Crystal, Space group, System, Method, Result
Ta2AgAl, I4/mmm, -, SOGGA, mean density of states in a window of roughly ±0.2 eV centred on EF 0.618 states/eV per atom; direction-averaged Drude plasma frequency 5.413 eV; basal-plane Drude plasma energy ħω_p 6.120 eV; ⟨ρλ⟩ (orientational average) 10.78 10⁻¹⁶ Ω m²; ab-plane ρ × λ 8.874 10⁻¹⁶ Ω m²; ρ × λ parallel to the c axis 18.93 10⁻¹⁶ Ω m²
LuZn, Pm-3m, on the lattice of ScZn, PBEsol, mean density of states in a window of roughly ±0.2 eV centred on EF 0.934 states/eV per atom; ⟨vF⟩ 3.412 10⁵ m/s; Voigt–Reuss–Hill shear modulus 49.62 GPa; VRH-averaged elastic modulus E 130.4 GPa; elastic stiffness coefficient c11 150.3 GPa; elastic stiffness coefficient c12 99.89 GPa